GePbSi3C4Sn (P1); r2SCAN meta-GGA; mean electron effective mass: 0.35 electron masses
LuNaTe2 (R-3m); r2SCAN meta-GGA; mean electron effective mass: 0.44 electron masses
YbK2Cl4 (I4/mmm); HSE06 hybrid DFT; mean electron effective mass: 0.45 electron masses
NaK5O2S (Cm); DFT (PBEsol); mean electron effective mass: 0.36 electron masses
Zn3PCl3 (Pm); DFT (PBEsol); mean electron effective mass: 0.27 electron masses
CdNa2O2 (I4/mmm); DFT (PBEsol); mean electron effective mass: 0.46 electron masses
TaRhPb (F-43m); MS-PBEl; mean electron effective mass: 0.28 electron masses
Sn2Ga4TeS (I-4); r2SCAN meta-GGA (remark: doubtful: the gap is so narrow that the bands may be inverted); mean electron effective mass: 0.03 electron masses
V2TiBaO8 (P-3m1); r2SCAN meta-GGA; mean electron effective mass: 1.09 electron masses
Al2Cd2O5 (R3m); SCAN+rVV10; mean electron effective mass: 0.26 electron masses
Sn6Si5Ge (Cm); DFT (PBEsol) (remark: doubtful: it relaxed to a cell whose proportions differ from the given one's by over 8%); mean electron effective mass: 0.12 electron masses
MnNb2O6 (manganese niobate) (C2/m); DFT (PBEsol) (remark: doubtful); mean electron effective mass: 1.32 electron masses
Li2ScGaTe4 (I-4); DFT (PBEsol); mean electron effective mass: 0.59 electron masses
SnCdSiO5 (C2/c); optB88-vdW; mean electron effective mass: 0.29 electron masses
Cd5BeSe2Te4 (P3m1); TM; mean electron effective mass: 0.11 electron masses
AgAl4ScSe8 (R3m); SCAN+rVV10; mean electron effective mass: 0.15 electron masses
TiCu2BaTe3Se (P1); DFT (PBEsol) (remark: doubtful); mean electron effective mass: 0.87 electron masses
ZrAg3NaTe4 (P-43m); r2SCAN meta-GGA; mean electron effective mass: 1.16 electron masses
Cu2CdTiS2Se2 (Fmm2); LDA+U; mean electron effective mass: 0.82 electron masses
FeCaOS (Cmc21); r2SCAN meta-GGA; mean electron effective mass: 1.09 electron masses
CuNb2O6 (copper niobate) (P-1); vdW-DF-cx+U (remark: not the ground state; doubtful); mean electron effective mass: 2.60 electron masses
PtAgNaBr6 (P312); TASK; mean electron effective mass: 2.31 electron masses
ordered AlAs0.5Sb0.5 (R3m); TASK; mean electron effective mass: 0.33 electron masses
Sr2MgCrO6 (I4/m); DFT (PBEsol) (remark: doubtful); mean electron effective mass: 0.89 electron masses
Ga4InP3Sb2 (R3m); HISS; mean electron effective mass: 0.11 electron masses
Sc2AsPO6 (R3m); r²SCAN+D3(BJ)-ATM (remark: doubtful); mean electron effective mass: 2.87 electron masses
CuNa4KO2Se (P4/mmm); LDA+U; mean electron effective mass: 0.50 electron masses
AlPS2Te2 (P1); mTASK; mean electron effective mass: 0.77 electron masses
Ti2ZrHfS8 (P3m1); MGGAC; mean electron effective mass: 1.05 electron masses
SrCaAuBi (F-43m); DFT (PBEsol) (remark: doubtful: the gap is so narrow that the bands may be inverted); mean electron effective mass: 0.63 electron masses
SnBe2GeP4 (I-4); SOGGA11 (remark: doubtful); mean electron effective mass: 0.29 electron masses
ScIn2Cu3O6 (C2/m); SG4; mean electron effective mass: 0.62 electron masses